First-principles data

formula & symmetry & system & functional & remark & result \\
\hline
dissociation of adsorbed CCHCHC to adsorbed CHCHC and C on the Ir(111) surface with atomic oxygen preadsorbed at a coverage of 3.9 nm⁻² & - & cell cross-section 1.03 nm^2 & RPBE//rev-vdW-DF2 & not checked against measurements & surface reaction energy ΔE, each adsorbate in its own cell 0.92 eV \\
O(2×1)/Mo(110) with threefold-hollow adsorption at θ_O = 0.5 & - & surface Mo atom (bonded to 2 O and 10 Mo, and to O of the adsorbate; 1.1 Å below the adsorbate-free surface's top heavy atom) beside intact adsorbed CoCp(CO)2, θ = 0.89 nm⁻² & RPBE ΔSCF on r2SCAN+rVV10 geometries & its lab check passed, but had no case like this & molybdenum 3d5/2 electron binding energy below the Fermi level after calibration against a single experimental peak 228.30 eV; Mo 3d5/2 BE shift from the substrate signal 0.41 eV \\
dissociation of an isolated IrHF$_{3}$ molecule into IrHF$_{2}$ and F⁻ upon capture of a free electron & - & - & r2SCAN-D4//ωB97X-D3(BJ) & not checked against measurements & thermochemical onset at 0 K -0.26 eV \\
gaseous AlCl3(py) & - & name: trichloro(pyridine)aluminium & ωB97M-V//ωB97X-D3(BJ) & - & contribution of carbon 2p atomic orbitals to the molecular orbital holding the excess electron in the relaxed anion 74 %; contribution of nitrogen 2p atomic orbitals to the molecular orbital holding the excess electron in the relaxed anion 22 %; RMS radius of the excess-electron orbital in the relaxed anion 2.0 angstrom \\
amorphous oxide with a metal composition of In:Ga:Zn = 3:1:1 & - & O atom (bonded to 3 In and 1 Zn; 2.69 Å from the defect) at an O vacancy (charge +2; the missing O was bonded to 3 In and 1 Ga; nearest metals Ga at 2.1 Å, In at 2.5 Å, In at 2.5 Å, In at 2.7 Å and In at 3.3 Å) & LAK on r2SCAN geometries & such values missed their lab check; a learned potential made the glass & electric quadrupole coupling constant C_Q of the O-17 nucleus -3.31 MHz \\
removal of CO from gaseous MoBr$_{2}$(CO) to leave MoBr$_{2}$ & - & - & CCSD(T)//ωB97X-D3(BJ) & not checked against measurements & bond dissociation energy (BDE) at 0 K 1.03 eV \\
aqueous cleavage of the Si-H bond of Si-H at a corner of a ten-atom cage cut from silicon and capped with H, as on a (111) face (a cluster model of silicon) by water & - & extra explicit H2O: 3, medium: pure water, mechanism: associative & B3LYP-D4/C-PCM & this method missed its lab check & Gibbs free energy rise ΔG (25 °C, between the two barrier-defining points of ωB97M-V) 160.4 kJ/mol \\
the gas-phase dissociative ionization e⁻ + AlH(iBu) → Al(iBu) + H⁺ + 2 e⁻ & - & - & CCSD(T)//ωB97X-D3(BJ) & not checked against measurements & thermochemical onset at 0 K 15.60 eV \\
tetragonal barium titanate & - & As substituting for Ba (AsBa) & r²SCAN & the perfect host is probably unstable at 0 K & number of unpaired electrons in the +3 charge state 0.0; number of unpaired electrons in the +2 charge state 1; number of unpaired electrons in the +1 charge state 0.0; As local moment for q = +2 (PAW sphere) 0.25 μ_B \\
diamond cubic Si & Fd-3m & Au on Si's site next to C on Si's site, charge +1, Cs but nearly C3v symmetry & HSE06 at r2SCAN's lattice & - & mean C–Si distance over 3 neighbors of the defect C atom in a 64-site cell with one k-point 1.959 angstrom \\
the aqueous cleavage of the Si-Ge bond of SiH2(GeH3)-GeH3 (a cluster model of SiGe) by water (helped by NH3) & - & 3 further explicit waters, etchant at 1 mol/L, direct path with no adduct & LC-ωPBE-D3(BJ)/SMD//B3LYP-D4 & this method missed its lab check; ωB97M-V's barriers for Ge and SiGe are far above those from measured etch rates & Gibbs energy of activation at 25 °C taken as the largest increase from the reactants or any preceding minimum 80.8 kJ/mol; log10 of the Eyring rate constant per bond (s⁻¹) at 25 °C and 1 M etchant -1.4 \\
bond-breaking step that turns adsorbed CH$_{3}$CH$_{2}$CH$_{3}$ into adsorbed CH$_{3}$CH$_{2}$CH$_{2}$ plus hydrogen adatom on Co/Si-terminated CoSi(100) & - & - & optB88-vdW//rev-vdW-DF2 & the same calculation in rev-vdW-DF2 missed its lab check & E$_{TS}$ − E$_{IS}$, with the adsorbed reactant as initial state 0.79 eV; apparent activation energy relative to the gas-phase reactant 0.25 eV \\
hydroxylated (101) surface of α-cristobalite SiO$_{2}$, 4.9 OH nm⁻², all single silanols & - & reaction O-HfI3* + H2S → O-HfI2(SH)* + HI (co-reactant's ligand exchange; following O-H* + HfI4 → O-HfI3* + HI; the grafted Hf is bonded to one O and one OH of the surface), periodic surface cell, 1.63 nm² & HSE06-D3(BJ)//r2SCAN+rVV10 & not checked against measurements & energy of adsorption before reaction, with negative values for bound states -0.61 eV; reaction energy from separated reactants to separated products 0.58 eV; reaction energy for the lowest-energy site found, between separated reactants and separated products 0.50 eV; product-complex energy relative to the separated reactants (products adsorbed, not yet desorbed) 0.13 eV; product desorption energy 0.45 eV \\
gaseous MoCl(NCMe)⁻ & - & quintet, anion of: (acetonitrile)chloromolybdenum & ωB97X-D3(BJ) & - & zero-point vibrational energy 1.236 eV; lowest harmonic frequency 38 1/cm; highest harmonic vibrational frequency 3110 1/cm \\
gas-phase RhCl3 + Al(CH3)3 ligand-exchange product complex before dissociation into Rh(CH3)Cl2 and Al(CH3)2Cl & - & singlet state & ωB97M-V//ωB97X-D3(BJ) & not checked against measurements; a ground state's spin is unsure & enthalpy relative to the separated reactants at 298 K -351.5 kJ/mol \\
amorphous oxide with a metal composition of In:Ga:Zn = 5:1:3 & - & O atom (bonded to 2 In and 2 Zn; 3.09 Å from the defect) at an O vacancy holding one H (charge -1; as H on metal; the missing O was bonded to 2 In, 1 Ga and 1 Zn; nearest metals Ga at 2.0 Å, In at 2.2 Å, In at 2.2 Å, Zn at 2.3 Å and In at 3.4 Å) & HSE06 on r2SCAN geometries & such values missed their lab check; a learned potential made the glass; it may ionize in a larger cell; metals trap two of the electrons, and in HSE06 such forms are almost never as stable as charge +1 & electric quadrupole coupling constant C_Q of the O-17 nucleus 1.38 MHz \\
H-covered Ge(111) & - & reaction Si2H6(g) + H* → Si2H5* + H2(g) (exchange with a surface group; the molecule's Si atom gives one of its own H atoms to the leaving group, and takes the surface's) at a surface Ge atom, periodic surface cell, 1.25 nm² & rev-vdW-DF2//r2SCAN+rVV10 & not checked against measurements & E$_{a}$ from the adsorbed state 2.03 eV; E$_{TS}$ relative to separated reactants 1.82 eV; reverse reaction barrier relative to the adsorbed product state 2.33 eV; overall energy barrier including desorption (largest rise from any state to a later one) 2.03 eV \\
Os & P63/mmc & free-standing 1.78 nm thick (11-20) film, 13 atomic layers & r²SCAN & this method missed its lab check on elements' work functions; the relaxation wasn't fully converged; magnetic here, unlike the bulk, perhaps spuriously & WF 4.71 eV \\
antipolar Pbca phase of ZrO$_{2}$ with Y and Ta substituted on 6.25% and 6.25% of the cation sites, respectively & - & stress-free, Zr$_{28}$Y$_{2}$Ta$_{2}$O$_{64}$ SQS supercell, one configuration & HSE06 on r2SCAN+rVV10 geometries & not checked against measurements & calculated E$_{gap}$ (counting any defect levels) 5.25 eV \\
Langmuir–Hinshelwood step TiHBr$_{3}$* + H* → TiBr$_{3}$* + H$_{2}$* on the Al-terminated (110) face of γ-TiAl & - & - & r2SCAN+rVV10//rev-vdW-DF2 & this method puts whole depositions too far uphill; the energy of spin polarization is rev-vdW-DF2's; the slab's lower magnetic state isn't used & surface reaction energy ΔE, each adsorbate in its own cell 1.20 eV \\
gaseous SnCl2(OEt) & - & name: dichloro(ethoxo)tin & r2SCAN-D4//ωB97X-D3(BJ) & not checked against measurements; the ion is at best metastable & adiabatic ionization energy (AIE) 8.28 eV \\
clean C54-TiSi$_{2}$(001) surface & - & tetrakis(dimethylamido)hafnium adsorbed on a full inhibitor layer of 3-hexyne (bound by hexyne → C6H9* + H*; 2.6 per nm²), less one molecule per cell,, simulation cell cross-section 1.57 nm² & transition-state theory on optB88-vdW//r2SCAN+rVV10 & not checked against measurements; the slab has a lower form; with estimated vibrations & Arrhenius activation energy for molecular desorption (250 °C) 1.81 eV; log10(k$_{des}$/s⁻¹) for molecular desorption at 150 °C 2.4; log10(k$_{des}$/s⁻¹) for molecular desorption at 250 °C 6.6; log10(k$_{des}$/s⁻¹) for molecular desorption at 350 °C 9.4 \\
Ru (ruthenium) & P6$_{3}$/mmc, no. 194 & S interstitial at the 1/3⟨11-20⟩(0001) edge dislocation, dislocation with 1/3⟨11-20⟩ Burgers vector on the (0001) slip plane, line parallel to ⟨1-100⟩, supercell length 9.3 Å per defect along the line & r2SCAN on PBEsol geometries & this method missed its lab check in other metals & binding energy to the dislocation (positive = attractive) 5.21 eV \\
amorphous In-Ga-Zn oxide (In:Ga:Zn = 2:1:2) & - & Zn atom (bonded to 3 O and 1 H; to 4 O without the defect; 1.66 Å from the defect) at an O vacancy holding one H (charge -1; as H on metal; the missing O was bonded to 1 In, 1 Ga and 1 Zn; nearest metals Ga at 1.8 Å, Zn at 2.0 Å, In at 2.5 Å, Zn at 3.0 Å and Zn at 3.3 Å) & r²SCAN & such values missed their lab check; a learned potential made the glass; it may ionize in a larger cell; metals trap two of the electrons, and in HSE06 such forms are almost never as stable as charge +1; includes a lasting rearrangement of the glass & ⁶⁷Zn quadrupolar coupling constant C_Q -19.2 MHz; quadrupolar asymmetry 0.72 \\